Simulation summary

Q: What does DFT-HSE06 give for Ga4NP2As (No. 156) (lattice fixed to that of Al4NP2As)?
A: The mean density of states in a window of roughly ±0.2 eV centred on EF is 0.026 states/eV per atom.

Q: What does HSE06+D3 give for CClF3 (No. 36) (pressure: 4.5 GPa) (remark: doubtful: two programs disagree under rVV10)?
A: The smallest first-neighbour distance of carbon is 1.331 Å, the maximum distance from C to its first-shell neighbors is 1.332 Å and the relative volume change is -23.81 %.

Task: estimate the DFT-HSE06 result for ZnInI3 (No. 12).
Answer: calculated minimum direct band gap 3.381 eV and median optical transition energy 5.922 eV

Task: estimate the DFT-HSE06 result for In5AuY3 (No. 189).
Answer: mean density of states in a window of roughly ±0.2 eV centred on EF 0.383 states/eV per atom, G_Hill 37.28 GPa, Young's modulus (Voigt–Reuss–Hill average) 94.71 GPa, stiffness matrix element C11 105.1 GPa, stiffness matrix element C12 55.63 GPa and stiffness matrix element C13 44.39 GPa